Calculated properties

formula	symmetry	theory	elastic tensor component C44 [GPa]	Poisson's ratio νH in the Hill approximation	longitudinal sound velocity vl (polycrystalline) [km/s]	aggregate shear-wave velocity VS [km/s]	Debye temperature from elastic constants [K]
GaIn3Cd2O8	R-3m	MACE-MPA-0 (machine-learned potential)	41.81	0.342	5.410	2.652	369.8